First-principles data

* amorphous multicomponent oxide with In, Ga and Zn cations in a mole ratio of 10:1:1, In atom (bonded to 5 O; 3.56 Å from the defect) at an O vacancy (charge +2; the missing O was bonded to 2 In and 2 Zn; nearest metals Zn at 2.2 Å, In at 2.3 Å, In at 2.5 Å, Zn at 2.5 Å and In at 3.4 Å): DFT-r2SCAN (remark: such values missed their lab check, which had only other elements; a learned potential made the glass) ¹¹⁵In quadrupole coupling C_Q (eQV_zz/h) -113 MHz, quadrupolar asymmetry parameter η_Q 0.64
* amorphous multicomponent oxide with In, Ga and Zn cations in a mole ratio of 3:2:1, In atom (bonded to 6 O at 2.11 to 2.53 Å), no defects, quench #4: LAK on r²SCAN geometries (remark: such values missed their lab check, which had only other elements; a learned potential made the glass) ¹¹⁵In quadrupole coupling C_Q (eQV_zz/h) 188 MHz
* amorphous multicomponent oxide with In, Ga and Zn cations in a mole ratio of 4:1:1, In atom (bonded to 6 O; 3.34 Å from the defect) at interstitial H (charge +1; as a hydroxyl; nearest metals Ga at 2.6 Å, In at 2.6 Å, In at 2.8 Å, In at 3.0 Å and In at 3.3 Å): LAK on r²SCAN geometries (remark: such values missed their lab check, which had only other elements; a learned potential made the glass; the structure isn't a minimum in HSE06; includes a lasting rearrangement of the glass) ¹¹⁵In quadrupole coupling C_Q (eQV_zz/h) 101 MHz
* a-In-Zn-O (cation ratio In:Zn = 5:1), In atom (bonded to 6 O; 3.92 Å from the defect) at an O vacancy with one H 2.8 Å away (charge -1; as H on metal; the missing O was bonded to 3 In; the metals nearest to the vacant site are In at 1.5 Å, In at 1.9 Å, In at 2.3 Å, In at 2.8 Å and In at 3.4 Å): LAK on r²SCAN geometries (remark: such values missed their lab check, which had only other elements; a learned potential made the glass; metals trap two of the electrons, and in HSE06 such forms are almost never as stable as charge +1) ¹¹⁵In quadrupole coupling C_Q (eQV_zz/h) 162 MHz
* amorphous multicomponent oxide with In, Ga and Zn cations in a mole ratio of 5:1:3, In atom (bonded to 5 O; 2.83 Å from the defect) at an O vacancy holding one H (charge -1; as H on metal; the missing O was bonded to 2 In and 2 Zn; nearest metals In at 1.7 Å, In at 2.0 Å, Zn at 2.3 Å, Zn at 2.9 Å and Ga at 3.6 Å): HSE06 on r²SCAN geometries (remark: such values missed their lab check, which had only other elements; a learned potential made the glass; it may ionize in a larger cell; metals trap two of the electrons, and in HSE06 such forms are almost never as stable as charge +1) ¹¹⁵In quadrupole coupling C_Q (eQV_zz/h) 264 MHz
* amorphous multicomponent oxide with In, Ga and Zn cations in a mole ratio of 5:1:6, In atom (bonded to 5 O; 3.09 Å from the defect) at interstitial H (charge -1; as H on metal; nearest metals Zn at 1.6 Å, Zn at 1.7 Å, In at 3.1 Å, In at 3.4 Å and Zn at 3.4 Å): DFT-r2SCAN (remark: such values missed their lab check, which had only other elements; a learned potential made the glass; usually not the lowest form at this charge; includes a lasting rearrangement of the glass) ¹¹⁵In quadrupole coupling C_Q (eQV_zz/h) 402 MHz, quadrupolar asymmetry parameter η_Q 0.77
* amorphous multicomponent oxide with In, Ga and Zn cations in a mole ratio of 2:1:1, In atom (bonded to 6 O; 3.79 Å from the defect) at an O vacancy holding one H (charge -1; as H on metal; the missing O was bonded to 1 In, 1 Ga and 1 Zn; nearest metals Ga at 1.5 Å, In at 1.9 Å, Zn at 2.4 Å, Ga at 3.4 Å and Ga at 3.6 Å): HSE06 on r²SCAN geometries (remark: such values missed their lab check, which had only other elements; a learned potential made the glass; it may ionize in a larger cell; metals trap two of the electrons, and in HSE06 such forms are almost never as stable as charge +1) ¹¹⁵In quadrupole coupling C_Q (eQV_zz/h) 120 MHz
* amorphous In-Ga oxide (In:Ga = 1:5), In atom (neighbours O at 2.06, 2.08, 2.18, 2.18 and 2.23 Å; nearest metal Ga at 3.12 Å; 1.93 Å from the defect) at an O vacancy (charge +2; the missing O was bonded to 1 In and 2 Ga; nearest metals In at 1.9 Å, Ga at 2.0 Å, Ga at 2.6 Å, Ga at 2.7 Å and In at 3.3 Å): LAK on r²SCAN geometries (remark: such values missed their lab check, which had only other elements; a learned potential made the glass; includes a lasting rearrangement of the glass; the sign means little, as η is near 1) ¹¹⁵In quadrupole coupling C_Q (eQV_zz/h) 211 MHz, quadrupolar asymmetry parameter η_Q 0.95
* a-In-Ga-O (cation ratio In:Ga = 2:1), In atom (bonded to 6 O; 3.64 Å from the defect) at interstitial H (charge -1; as H on metal; nearest metals In at 2.0 Å, In at 2.0 Å, Ga at 3.0 Å, Ga at 3.2 Å and In at 3.5 Å): DFT-r2SCAN (remark: such values missed their lab check, which had only other elements; a learned potential made the glass; usually not the lowest form at this charge; includes a lasting rearrangement of the glass) ¹¹⁵In quadrupole coupling C_Q (eQV_zz/h) 93 MHz, quadrupolar asymmetry parameter η_Q 0.88
* amorphous In2O3, In atom (bonded to 6 O at 2.05 to 2.38 Å), no defects, quench #6: r²SCAN with semicore states (remark: such values missed their lab check, which had only other elements; a learned potential made the glass) ¹¹⁵In quadrupole coupling C_Q (eQV_zz/h) -271 MHz
* melt-quenched amorphous InGaZnO4 (quench rate 3 K/ps), In atom (bonded to 5 O; 3.94 Å from the defect) at an O vacancy with one H 2.1 Å away (charge -1; as H on metal; the missing O was bonded to 2 In, 1 Ga and 1 Zn; the metals nearest to the vacant site are In at 1.3 Å, In at 2.1 Å, Ga at 2.3 Å, Zn at 2.7 Å and Ga at 3.4 Å): HSE06 on r²SCAN geometries (remark: such values missed their lab check, which had only other elements; a learned potential made the glass; metals trap two of the electrons, and in HSE06 such forms are almost never as stable as charge +1) ¹¹⁵In quadrupole coupling C_Q (eQV_zz/h) 176 MHz
* amorphous In-Zn oxide (In:Zn = 1:2), In atom (bonded to 6 O at 2.06 to 2.40 Å), defect-free, quenched sample 5: r²SCAN with semicore states (remark: such values missed their lab check, which had only other elements; a learned potential made the glass) ¹¹⁵In quadrupole coupling C_Q (eQV_zz/h) -97 MHz
* amorphous multicomponent oxide with In, Ga and Zn cations in a mole ratio of 1:3:2, In atom (bonded to 6 O; 3.57 Å from the defect) at an O vacancy (charge +2; the missing O was bonded to 2 Ga and 1 Zn; nearest metals Ga at 1.9 Å, Zn at 2.1 Å, Ga at 2.6 Å, Ga at 3.2 Å and Zn at 3.3 Å): HSE06 on r²SCAN geometries (remark: such values missed their lab check, which had only other elements; a learned potential made the glass) ¹¹⁵In quadrupole coupling C_Q (eQV_zz/h) 161 MHz
* a-In-Ga-O (cation ratio In:Ga = 1:1), In atom (bonded to 5 O at 2.04 to 2.26 Å) (the lower in coupling of 2 such), no defects, quench #6: LAK on r²SCAN geometries (remark: such values missed their lab check, which had only other elements; a learned potential made the glass) ¹¹⁵In quadrupole coupling C_Q (eQV_zz/h) -186 MHz
* a-In-Zn-O (cation ratio In:Zn = 1:1), In atom (bonded to 5 O; 2.78 Å from the defect) at an O vacancy (charge +2; the missing O was bonded to 4 In; nearest metals In at 2.6 Å, In at 2.7 Å, In at 2.7 Å, In at 2.8 Å and Zn at 3.4 Å): HSE06 on r²SCAN geometries (remark: such values missed their lab check, which had only other elements; a learned potential made the glass; includes a lasting rearrangement of the glass; the sign means little, as η is near 1) ¹¹⁵In quadrupole coupling C_Q (eQV_zz/h) -171 MHz
* amorphous multicomponent oxide with In, Ga and Zn cations in a mole ratio of 2:1:2, In atom (bonded to 5 O; 3.88 Å from the defect) at interstitial H (charge -1; as a hydroxyl; nearest metals Zn at 2.4 Å, In at 2.5 Å, Zn at 2.7 Å, In at 2.9 Å and In at 3.0 Å): LAK on r²SCAN geometries (remark: such values missed their lab check, which had only other elements; a learned potential made the glass; it may ionize in a larger cell; metals trap two of the electrons, and in HSE06 such forms are almost never as stable as charge +1) ¹¹⁵In quadrupole coupling C_Q (eQV_zz/h) 279 MHz
* amorphous In-Zn oxide (In:Zn = 2:1), In atom (bonded to 4 O; 2.49 Å from the defect) at an O vacancy holding one H (charge +1; as H on metal; the missing O was bonded to 3 In and 1 Zn; nearest metals In at 2.1 Å, Zn at 2.4 Å, In at 2.6 Å, In at 2.7 Å and In at 3.0 Å): LAK on r²SCAN geometries (remark: such values missed their lab check, which had only other elements; a learned potential made the glass; includes a lasting rearrangement of the glass) ¹¹⁵In quadrupole coupling C_Q (eQV_zz/h) -327 MHz
* amorphous multicomponent oxide with In, Ga and Zn cations in a mole ratio of 1:1:4, In atom (bonded to 5 O at 2.07 to 2.19 Å), no defects, quench #5: r²SCAN with semicore states (remark: such values missed their lab check, which had only other elements; a learned potential made the glass) ¹¹⁵In quadrupole coupling C_Q (eQV_zz/h) 113 MHz
* a-In-Ga-O (cation ratio In:Ga = 1:2), In atom (bonded to 6 O; 3.40 Å from the defect) at interstitial H (charge -1; as a hydroxyl; nearest metals Ga at 2.4 Å, In at 2.8 Å, Ga at 2.9 Å, Ga at 3.1 Å and Ga at 3.4 Å): LAK on r²SCAN geometries (remark: such values missed their lab check, which had only other elements; a learned potential made the glass; metals trap two of the electrons, and in HSE06 such forms are almost never as stable as charge +1) ¹¹⁵In quadrupole coupling C_Q (eQV_zz/h) 319 MHz
* amorphous multicomponent oxide with In, Ga and Zn cations in a mole ratio of 2:1:3, In atom (bonded to 6 O at 2.07 to 2.34 Å), no defects, quench #7: LAK on r²SCAN geometries (remark: such values missed their lab check, which had only other elements; a learned potential made the glass; the sign means little, as η is near 1) ¹¹⁵In quadrupole coupling C_Q (eQV_zz/h) 206 MHz
* a-In-Ga-O (cation ratio In:Ga = 3:1), In atom (bonded to 6 O and 1 H; to 6 O without the defect; 2.43 Å from the defect) at interstitial H (charge -1; as H on metal; nearest metals In at 2.0 Å, In at 2.1 Å, In at 2.1 Å, In at 2.4 Å and In at 4.0 Å): HSE06 on r²SCAN geometries (remark: such values missed their lab check, which had only other elements; a learned potential made the glass; usually not the lowest form at this charge) ¹¹⁵In quadrupole coupling C_Q (eQV_zz/h) -218 MHz
* amorphous multicomponent oxide with In, Ga and Zn cations in a mole ratio of 2:3:1, In atom (bonded to 6 O; 3.54 Å from the defect) at interstitial H (charge -1; as H on metal; nearest metals Ga at 1.7 Å, Zn at 1.8 Å, Ga at 2.7 Å, Ga at 3.1 Å and In at 3.2 Å): HSE06 on r²SCAN geometries (remark: such values missed their lab check, which had only other elements; a learned potential made the glass; usually not the lowest form at this charge) ¹¹⁵In quadrupole coupling C_Q (eQV_zz/h) -246 MHz
* amorphous In-Zn oxide (In:Zn = 1:5), In atom (bonded to 5 O at 2.10 to 2.21 Å), defect-free, quenched sample 4: LAK on r²SCAN geometries (remark: such values missed their lab check, which had only other elements; a learned potential made the glass) ¹¹⁵In quadrupole coupling C_Q (eQV_zz/h) 259 MHz
* amorphous multicomponent oxide with In, Ga and Zn cations in a mole ratio of 3:1:1, In atom (neighbours O at 2.10, 2.12, 2.22, 2.29 and 2.33 Å; H at 1.90 Å; nearest metal In at 3.25 Å; 1.9 Å from the defect) at interstitial H (charge -1; as H on metal; nearest metals In at 1.9 Å, In at 2.0 Å, Zn at 2.7 Å, Ga at 2.9 Å and In at 3.4 Å): LAK on r²SCAN geometries (remark: such values missed their lab check, which had only other elements; a learned potential made the glass; usually not the lowest form at this charge) ¹¹⁵In quadrupole coupling C_Q (eQV_zz/h) 287 MHz, quadrupolar asymmetry parameter η_Q 0.66
* amorphous multicomponent oxide with In, Ga and Zn cations in a mole ratio of 3:1:2, In atom (with a share of the trapped electrons; neighbours O at 2.12, 2.14, 2.30 and 2.37 Å; nearest metal In at 2.87 Å; 1.69 Å from the defect) at an O vacancy with one H 4.0 Å away (charge -1; as H on metal; the missing O was bonded to 2 In and 2 Zn; the metals nearest to the vacant site are In at 1.3 Å, In at 1.7 Å, In at 2.8 Å, Zn at 3.8 Å and Ga at 3.8 Å): LAK on r²SCAN geometries (remark: such values missed their lab check, which had only other elements; a learned potential made the glass; metals trap two of the electrons, and in HSE06 such forms are almost never as stable as charge +1) ¹¹⁵In quadrupole coupling C_Q (eQV_zz/h) 375 MHz, quadrupolar asymmetry parameter η_Q 0.52
* amorphous multicomponent oxide with In, Ga and Zn cations in a mole ratio of 1:3:6, In atom (neighbours O at 2.05, 2.08, 2.16, 2.22 and 2.22 Å; nearest metal Zn at 2.97 Å; 2.37 Å from the defect) at an O vacancy (charge +2; the missing O was bonded to 1 In and 3 Zn; nearest metals Zn at 2.2 Å, Zn at 2.2 Å, Zn at 2.3 Å, In at 2.4 Å and Zn at 3.0 Å): LAK on r²SCAN geometries (remark: such values missed their lab check, which had only other elements; a learned potential made the glass; includes a lasting rearrangement of the glass) ¹¹⁵In quadrupole coupling C_Q (eQV_zz/h) -269 MHz, quadrupolar asymmetry parameter η_Q 0.49